Relaxed structures from a DFT study of SiHCl3 adsorbed on Co/Si-terminated CoSi(100) precovered with 20.5 Co per nm²

They can include metastable forms and reference structures, such as a clean host or a free molecule. Learned potentials proposed many of the starting structures, and made any amorphous part.

A slab (Cl3Co72HSi49, net moment 40.6 μB), relaxed in rev-vdW-DF2 with the first 48 atoms held:
125
Lattice="12.4992 0 0 -3.1248 9.3744 0 0 0 27.5" pbc="T T F"
Co 0 2.219 6
Co 6.25 2.219 6
Co 3.125 5.344 6
Co 9.374 5.344 6
Co 0 8.469 6
Co 6.25 8.469 6
Si 0.983 0 6.055
Si 7.232 0 6.055
Si 4.107 3.125 6.055
Si 10.357 3.125 6.055
Si 0.983 6.25 6.055
Si 7.232 6.25 6.055
Si 4.687 0.58 6.874
Si 10.937 0.58 6.874
Co 2.468 1.562 6.929
Co 8.718 1.562 6.929
Si 1.562 3.704 6.874
Si 7.812 3.704 6.874
Co -0.657 4.687 6.929
Co 5.593 4.687 6.929
Si -1.562 6.829 6.874
Si 4.687 6.829 6.874
Co 2.468 7.812 6.929
Co 8.718 7.812 6.929
Co 4.687 2.468 8.21
Co 10.937 2.468 8.21
Co 1.562 5.593 8.21
Co 7.812 5.593 8.21
Co -1.562 8.718 8.21
Co 4.687 8.718 8.21
Si 0.58 1.562 8.264
Si 6.829 1.562 8.264
Si 3.704 4.687 8.264
Si 9.954 4.687 8.264
Si 0.58 7.812 8.264
Si 6.829 7.812 8.264
Co 5.344 0 9.138
Co 11.594 0 9.138
Si 3.125 0.983 9.084
Si 9.374 0.983 9.084
Co 2.219 3.125 9.138
Co 8.469 3.125 9.138
Si 0 4.107 9.084
Si 6.25 4.107 9.084
Co -0.906 6.25 9.138
Co 5.344 6.25 9.138
Si 3.125 7.232 9.084
Si 9.374 7.232 9.084
Co 0.004 2.212 10.425
Co 6.253 2.215 10.423
Co 3.128 5.34 10.423
Co 9.378 5.341 10.423
Co 0.002 8.465 10.424
Co 6.255 8.466 10.424
Si 7.24 0 10.473
Si 4.114 3.125 10.472
Si 10.365 3.121 10.471
Si 0.989 6.249 10.473
Si 7.24 6.253 10.474
Si -2.137 9.37 10.477
Si 4.676 0.575 11.295
Si 10.929 0.57 11.307
Co 2.478 1.556 11.346
Co 8.731 1.556 11.348
Si 1.552 3.697 11.295
Si 7.801 3.698 11.293
Co -0.643 4.679 11.341
Co 5.603 4.685 11.343
Si -1.575 6.822 11.298
Si 4.675 6.825 11.295
Co 2.478 7.808 11.344
Co 8.728 7.809 11.361
Co 4.707 2.468 12.607
Co 10.962 2.466 12.608
Co 1.584 5.59 12.607
Co 7.837 5.59 12.607
Co -1.544 8.708 12.615
Co 4.71 8.716 12.609
Si 0.603 1.505 12.705
Si 6.854 1.516 12.704
Si 3.728 4.641 12.706
Si 9.98 4.64 12.692
Si 0.604 7.764 12.705
Si 6.854 7.767 12.71
Co 5.291 0.008 13.5
Co 11.536 0.005 13.535
Co 2.166 3.128 13.501
Co 8.412 3.134 13.496
Co -0.953 6.247 13.497
Co 5.284 6.259 13.501
Si 3.156 1.026 13.559
Si 9.409 1.025 13.57
Si 0.033 4.142 13.56
Si 6.276 4.152 13.555
Si 3.15 7.274 13.563
Si 9.397 7.282 13.612
Co 0.074 2.214 14.807
Co 6.315 2.238 14.804
Co 9.466 5.333 14.798
Co 3.2 5.356 14.815
Co 0.082 8.49 14.809
Co 6.326 8.483 14.816
Co 4.056 3.068 15.001
Co 10.314 3.063 14.974
Co 0.935 6.184 14.997
Co 7.202 6.197 14.96
Co -2.19 9.296 15.009
Co 4.061 9.313 14.988
Co 2.36 1.606 15.627
Co 8.576 1.644 15.615
Co -0.759 4.724 15.632
Co 5.488 4.759 15.619
Co 2.353 7.87 15.63
Co 4.703 0.782 15.708
Co 10.918 0.806 15.743
Co 1.571 3.895 15.698
Co 7.814 3.918 15.692
Co -1.515 7.012 15.681
Co 4.692 7.037 15.697
Co 8.61 7.858 15.724
Cl 10.818 1.145 18.214
Cl 8.596 7.291 18.153
Cl 5.397 8.127 18.813
Si 7.341 8.663 19.063
H 7.685 8.738 20.497

A slab (Cl3Co72HSi49, net moment 40.4 μB), relaxed in rev-vdW-DF2 with the first 48 atoms held:
125
Lattice="12.4992 0 0 -3.1248 9.3744 0 0 0 27.5" pbc="T T F"
Co 0 2.219 6
Co 6.25 2.219 6
Co 3.125 5.344 6
Co 9.374 5.344 6
Co 0 8.469 6
Co 6.25 8.469 6
Si 0.983 0 6.055
Si 7.232 0 6.055
Si 4.107 3.125 6.055
Si 10.357 3.125 6.055
Si 0.983 6.25 6.055
Si 7.232 6.25 6.055
Si 4.687 0.58 6.874
Si 10.937 0.58 6.874
Co 2.468 1.562 6.929
Co 8.718 1.562 6.929
Si 1.562 3.704 6.874
Si 7.812 3.704 6.874
Co -0.657 4.687 6.929
Co 5.593 4.687 6.929
Si -1.562 6.829 6.874
Si 4.687 6.829 6.874
Co 2.468 7.812 6.929
Co 8.718 7.812 6.929
Co 4.687 2.468 8.21
Co 10.937 2.468 8.21
Co 1.562 5.593 8.21
Co 7.812 5.593 8.21
Co -1.562 8.718 8.21
Co 4.687 8.718 8.21
Si 0.58 1.562 8.264
Si 6.829 1.562 8.264
Si 3.704 4.687 8.264
Si 9.954 4.687 8.264
Si 0.58 7.812 8.264
Si 6.829 7.812 8.264
Co 5.344 0 9.138
Co 11.594 0 9.138
Si 3.125 0.983 9.084
Si 9.374 0.983 9.084
Co 2.219 3.125 9.138
Co 8.469 3.125 9.138
Si 0 4.107 9.084
Si 6.25 4.107 9.084
Co -0.906 6.25 9.138
Co 5.344 6.25 9.138
Si 3.125 7.232 9.084
Si 9.374 7.232 9.084
Co 0.004 2.216 10.424
Co 6.252 2.216 10.423
Co 3.13 5.342 10.425
Co 9.377 5.34 10.424
Co 0.003 8.464 10.423
Co 6.253 8.461 10.425
Si 0.989 0.001 10.472
Si 4.115 3.129 10.475
Si 10.364 3.125 10.473
Si 0.991 6.249 10.474
Si 7.238 6.245 10.476
Si 4.115 9.37 10.471
Si 4.675 0.574 11.293
Si 10.927 0.572 11.294
Co 2.478 1.56 11.343
Co 8.731 1.553 11.341
Si 1.552 3.701 11.295
Si 7.799 3.698 11.297
Co -0.646 4.684 11.345
Si -1.572 6.824 11.295
Si 4.679 6.819 11.309
Co 2.482 7.805 11.349
Co 8.728 7.805 11.345
Co 5.603 4.685 11.363
Co 4.709 2.466 12.608
Co 10.959 2.465 12.607
Co 1.586 5.591 12.61
Co 7.831 5.584 12.614
Co -1.542 8.717 12.605
Co 4.712 8.716 12.608
Si 0.604 1.515 12.706
Si 6.853 1.514 12.687
Si 3.73 4.645 12.714
Si 9.98 4.639 12.705
Si 0.605 7.765 12.703
Si 6.852 7.754 12.702
Co 5.284 0.009 13.494
Co 11.54 0.001 13.499
Co 2.162 3.134 13.501
Co 8.42 3.12 13.492
Co -0.956 6.258 13.503
Co 5.287 6.258 13.54
Si 3.149 1.028 13.558
Si 9.407 1.016 13.556
Si 0.026 4.151 13.565
Si 6.271 4.158 13.609
Si 3.161 7.275 13.574
Si 9.409 7.274 13.555
Co 0.075 2.232 14.813
Co 6.337 2.205 14.789
Co 3.209 5.361 14.824
Co 9.459 5.366 14.809
Co 0.064 8.486 14.802
Co 6.319 8.461 14.802
Co 4.076 3.074 14.97
Co 10.309 3.062 14.994
Co 0.939 6.187 14.995
Co 7.194 6.178 15.004
Co -2.191 9.321 14.996
Co 4.059 9.314 14.967
Co 2.36 1.64 15.623
Co 8.618 1.594 15.624
Co -0.773 4.747 15.635
Co 2.325 7.895 15.62
Co 8.612 7.862 15.619
Co 4.687 0.793 15.69
Co 10.946 0.771 15.692
Co 1.566 3.917 15.697
Co 7.866 3.879 15.671
Co 5.498 4.735 15.72
Co -1.547 7.034 15.712
Co 4.669 7.061 15.761
H 7.437 6.593 17.995
Cl 5.665 4.247 18.106
Cl 4.621 7.434 18.147
Si 6.195 6.179 18.681
Cl 6.348 6.205 20.718

A slab (Cl3Co72HSi49, net moment 40.5 μB), relaxed in rev-vdW-DF2 with the first 48 atoms held:
125
Lattice="12.4992 0 0 -3.1248 9.3744 0 0 0 27.5" pbc="T T F"
Co 0 2.219 6
Co 6.25 2.219 6
Co 3.125 5.344 6
Co 9.374 5.344 6
Co 0 8.469 6
Co 6.25 8.469 6
Si 0.983 0 6.055
Si 7.232 0 6.055
Si 4.107 3.125 6.055
Si 10.357 3.125 6.055
Si 0.983 6.25 6.055
Si 7.232 6.25 6.055
Si 4.687 0.58 6.874
Si 10.937 0.58 6.874
Co 2.468 1.562 6.929
Co 8.718 1.562 6.929
Si 1.562 3.704 6.874
Si 7.812 3.704 6.874
Co -0.657 4.687 6.929
Co 5.593 4.687 6.929
Si -1.562 6.829 6.874
Si 4.687 6.829 6.874
Co 2.468 7.812 6.929
Co 8.718 7.812 6.929
Co 4.687 2.468 8.21
Co 10.937 2.468 8.21
Co 1.562 5.593 8.21
Co 7.812 5.593 8.21
Co -1.562 8.718 8.21
Co 4.687 8.718 8.21
Si 0.58 1.562 8.264
Si 6.829 1.562 8.264
Si 3.704 4.687 8.264
Si 9.954 4.687 8.264
Si 0.58 7.812 8.264
Si 6.829 7.812 8.264
Co 5.344 0 9.138
Co 11.594 0 9.138
Si 3.125 0.983 9.084
Si 9.374 0.983 9.084
Co 2.219 3.125 9.138
Co 8.469 3.125 9.138
Si 0 4.107 9.084
Si 6.25 4.107 9.084
Co -0.906 6.25 9.138
Co 5.344 6.25 9.138
Si 3.125 7.232 9.084
Si 9.374 7.232 9.084
Co 0.002 2.215 10.425
Co 6.253 2.217 10.423
Co 3.129 5.342 10.424
Co 9.379 5.338 10.424
Co 0.003 8.465 10.423
Co 6.253 8.464 10.423
Si 0.989 0 10.473
Si 7.24 0.001 10.473
Si 4.114 3.127 10.474
Si 10.363 3.121 10.478
Si 0.99 6.249 10.473
Si 7.24 6.245 10.47
Si 4.674 0.576 11.294
Si 10.924 0.572 11.299
Co 2.476 1.559 11.345
Si 1.552 3.7 11.295
Si 7.803 3.695 11.3
Co -0.645 4.681 11.346
Si -1.571 6.822 11.295
Si 4.677 6.823 11.301
Co 2.481 7.808 11.347
Co 8.732 7.804 11.341
Co 8.731 1.555 11.356
Co 5.601 4.686 11.35
Co 4.706 2.47 12.607
Co 10.953 2.458 12.616
Co 1.587 5.592 12.608
Co 7.837 5.587 12.604
Co -1.542 8.715 12.608
Co 4.715 8.719 12.607
Si 0.602 1.514 12.708
Si 6.85 1.518 12.701
Si 3.731 4.644 12.716
Si 9.979 4.633 12.705
Si 0.605 7.765 12.703
Si 6.856 7.757 12.689
Co 5.281 0.014 13.496
Co 2.164 3.131 13.5
Co 8.418 3.121 13.511
Co -0.956 6.255 13.501
Co 5.288 6.268 13.523
Co 8.417 9.367 13.496
Si 3.148 1.026 13.565
Si 9.399 1.03 13.614
Si 0.031 4.15 13.559
Si 6.279 4.154 13.563
Si 3.159 7.276 13.56
Si 9.407 7.266 13.557
Co 0.077 2.242 14.814
Co 6.319 2.234 14.808
Co 9.459 5.349 14.811
Co 3.21 5.37 14.823
Co 6.334 8.444 14.788
Co 0.073 8.476 14.808
Co 4.082 9.325 14.944
Co 4.054 3.065 14.991
Co 10.299 3.051 15.015
Co 0.94 6.185 14.998
Co 7.197 6.171 14.987
Co -2.194 9.313 14.997
Co 2.351 1.619 15.635
Co -0.764 4.732 15.629
Co 5.488 4.727 15.63
Co 8.618 7.843 15.627
Co 2.351 7.895 15.597
Co 4.687 0.795 15.697
Co 10.971 0.761 15.671
Co 8.585 1.626 15.727
Co 1.581 3.908 15.705
Co 7.812 3.916 15.701
Co -1.547 7.025 15.704
Co 4.694 7.043 15.752
Cl 8.724 1.246 18.181
Cl 4.885 7.298 18.178
Cl 5.571 0.193 18.814
Si 4.423 9.136 19.03
H 4.778 9.054 20.461

A slab (Cl3Co72HSi49, net moment 40.4 μB), relaxed in rev-vdW-DF2 with the first 48 atoms held:
125
Lattice="12.4992 0 0 -3.1248 9.3744 0 0 0 27.5" pbc="T T F"
Co 0 2.219 6
Co 6.25 2.219 6
Co 3.125 5.344 6
Co 9.374 5.344 6
Co 0 8.469 6
Co 6.25 8.469 6
Si 0.983 0 6.055
Si 7.232 0 6.055
Si 4.107 3.125 6.055
Si 10.357 3.125 6.055
Si 0.983 6.25 6.055
Si 7.232 6.25 6.055
Si 4.687 0.58 6.874
Si 10.937 0.58 6.874
Co 2.468 1.562 6.929
Co 8.718 1.562 6.929
Si 1.562 3.704 6.874
Si 7.812 3.704 6.874
Co -0.657 4.687 6.929
Co 5.593 4.687 6.929
Si -1.562 6.829 6.874
Si 4.687 6.829 6.874
Co 2.468 7.812 6.929
Co 8.718 7.812 6.929
Co 4.687 2.468 8.21
Co 10.937 2.468 8.21
Co 1.562 5.593 8.21
Co 7.812 5.593 8.21
Co -1.562 8.718 8.21
Co 4.687 8.718 8.21
Si 0.58 1.562 8.264
Si 6.829 1.562 8.264
Si 3.704 4.687 8.264
Si 9.954 4.687 8.264
Si 0.58 7.812 8.264
Si 6.829 7.812 8.264
Co 5.344 0 9.138
Co 11.594 0 9.138
Si 3.125 0.983 9.084
Si 9.374 0.983 9.084
Co 2.219 3.125 9.138
Co 8.469 3.125 9.138
Si 0 4.107 9.084
Si 6.25 4.107 9.084
Co -0.906 6.25 9.138
Co 5.344 6.25 9.138
Si 3.125 7.232 9.084
Si 9.374 7.232 9.084
Co 0.003 2.215 10.423
Co 6.254 2.211 10.425
Co 3.128 5.341 10.423
Co 9.377 5.341 10.423
Co 0.005 8.467 10.424
Co 6.252 8.465 10.425
Si 0.99 0 10.474
Si 4.116 3.12 10.471
Si 10.364 3.125 10.472
Si 7.238 6.25 10.473
Si 0.991 6.254 10.474
Si 4.113 9.37 10.477
Si 4.68 0.569 11.308
Si 10.927 0.575 11.295
Co 2.482 1.555 11.349
Co 8.728 1.556 11.346
Si 1.551 3.698 11.293
Si 7.802 3.697 11.295
Co -0.646 4.684 11.342
Co 5.607 4.679 11.341
Si -1.574 6.826 11.294
Si 4.674 6.823 11.299
Co 8.728 7.809 11.345
Co 2.479 7.809 11.363
Co 4.713 2.466 12.607
Co 10.957 2.468 12.606
Co 1.588 5.59 12.605
Co 7.834 5.59 12.607
Co -1.54 8.716 12.61
Co 4.705 8.708 12.616
Si 0.605 1.515 12.703
Si 6.853 1.505 12.706
Si 3.73 4.64 12.688
Si 9.977 4.641 12.704
Si 0.604 7.768 12.712
Si 6.854 7.764 12.706
Co 5.287 0.004 13.538
Co 11.542 0.008 13.502
Co 2.162 3.135 13.494
Co 8.416 3.128 13.5
Co 5.296 6.246 13.495
Co -0.965 6.258 13.495
Si 3.161 1.026 13.571
Si 9.407 1.027 13.558
Si 6.283 4.142 13.56
Si 0.026 4.153 13.554
Si 3.146 7.284 13.615
Si 9.4 7.276 13.565
Co 0.065 2.24 14.801
Co 6.324 2.213 14.807
Co 3.217 5.331 14.792
Co 9.449 5.355 14.812
Co 0.077 8.484 14.819
Co 6.332 8.494 14.808
Co 4.067 3.066 14.966
Co 10.307 3.071 15
Co 0.954 6.204 14.954
Co 7.186 6.187 14.994
Co -2.188 9.316 14.995
Co 4.058 9.299 15.009
Co 8.611 1.608 15.625
Co 2.322 1.656 15.612
Co 5.492 4.726 15.63
Co -0.764 4.769 15.618
Co 8.601 7.873 15.635
Co 4.664 0.812 15.747
Co 10.954 0.785 15.71
Co 1.56 3.925 15.687
Co 7.822 3.897 15.696
Co -1.563 7.043 15.688
Co 4.74 7.011 15.678
Co 2.368 7.855 15.739
H -0.468 8.103 17.879
Cl 2.356 7.303 18.109
Cl 4.386 1.095 18.158
Si 0.742 8.507 18.632
Cl 0.507 8.4 20.658

A slab (Cl3Co72HSi49, net moment 40.6 μB), relaxed in rev-vdW-DF2 with the first 48 atoms held:
125
Lattice="12.4992 0 0 -3.1248 9.3744 0 0 0 27.5" pbc="T T F"
Co 0 2.219 6
Co 6.25 2.219 6
Co 3.125 5.344 6
Co 9.374 5.344 6
Co 0 8.469 6
Co 6.25 8.469 6
Si 0.983 0 6.055
Si 7.232 0 6.055
Si 4.107 3.125 6.055
Si 10.357 3.125 6.055
Si 0.983 6.25 6.055
Si 7.232 6.25 6.055
Si 4.687 0.58 6.874
Si 10.937 0.58 6.874
Co 2.468 1.562 6.929
Co 8.718 1.562 6.929
Si 1.562 3.704 6.874
Si 7.812 3.704 6.874
Co -0.657 4.687 6.929
Co 5.593 4.687 6.929
Si -1.562 6.829 6.874
Si 4.687 6.829 6.874
Co 2.468 7.812 6.929
Co 8.718 7.812 6.929
Co 4.687 2.468 8.21
Co 10.937 2.468 8.21
Co 1.562 5.593 8.21
Co 7.812 5.593 8.21
Co -1.562 8.718 8.21
Co 4.687 8.718 8.21
Si 0.58 1.562 8.264
Si 6.829 1.562 8.264
Si 3.704 4.687 8.264
Si 9.954 4.687 8.264
Si 0.58 7.812 8.264
Si 6.829 7.812 8.264
Co 5.344 0 9.138
Co 11.594 0 9.138
Si 3.125 0.983 9.084
Si 9.374 0.983 9.084
Co 2.219 3.125 9.138
Co 8.469 3.125 9.138
Si 0 4.107 9.084
Si 6.25 4.107 9.084
Co -0.906 6.25 9.138
Co 5.344 6.25 9.138
Si 3.125 7.232 9.084
Si 9.374 7.232 9.084
Co 0.003 2.215 10.424
Co 6.252 2.216 10.423
Co 3.13 5.342 10.425
Co 9.377 5.34 10.424
Co 0.003 8.464 10.423
Co 6.253 8.461 10.425
Si 0.989 0 10.472
Si 4.115 3.129 10.475
Si 10.364 3.124 10.473
Si 0.99 6.249 10.474
Si 7.238 6.246 10.476
Si 4.115 9.37 10.471
Si 4.675 0.574 11.293
Si 10.927 0.572 11.295
Co 2.478 1.56 11.343
Co 8.731 1.554 11.342
Si 1.551 3.7 11.295
Si 7.799 3.697 11.297
Co -0.646 4.683 11.344
Si -1.572 6.824 11.295
Si 4.679 6.82 11.307
Co 2.481 7.805 11.348
Co 8.728 7.805 11.346
Co 5.603 4.685 11.361
Co 4.71 2.466 12.608
Co 10.959 2.465 12.608
Co 1.585 5.59 12.609
Co 7.831 5.583 12.613
Co -1.542 8.716 12.606
Co 4.711 8.716 12.608
Si 0.604 1.514 12.706
Si 6.854 1.515 12.691
Si 3.728 4.644 12.714
Si 9.98 4.638 12.703
Si 0.605 7.764 12.704
Si 6.852 7.754 12.702
Co 5.285 0.008 13.495
Co 11.54 0.001 13.501
Co 2.161 3.132 13.501
Co 8.42 3.123 13.495
Co -0.957 6.256 13.501
Co 5.285 6.257 13.535
Si 3.15 1.027 13.557
Si 9.407 1.017 13.559
Si 0.026 4.15 13.565
Si 6.271 4.157 13.606
Si 3.159 7.275 13.572
Si 9.408 7.275 13.559
Co 0.074 2.229 14.813
Co 6.337 2.209 14.795
Co 3.207 5.362 14.824
Co 9.459 5.363 14.807
Co 0.067 8.487 14.805
Co 6.321 8.463 14.802
Co 4.075 3.072 14.968
Co 10.309 3.06 14.995
Co 0.937 6.187 14.995
Co 7.191 6.176 14.996
Co -2.192 9.318 15.001
Co 4.061 9.313 14.973
Co 2.361 1.637 15.623
Co 8.615 1.598 15.628
Co -0.773 4.745 15.635
Co 2.329 7.89 15.621
Co 8.608 7.86 15.626
Co 4.69 0.791 15.693
Co 10.944 0.772 15.696
Co 1.565 3.915 15.695
Co 7.861 3.885 15.678
Co 5.494 4.739 15.712
Co -1.546 7.032 15.707
Co 4.676 7.057 15.752
Cl 5.466 4.202 18.135
Cl 4.61 7.441 18.199
Cl 7.778 6.533 18.913
Si 5.825 6.011 19.081
H 5.432 5.878 20.498
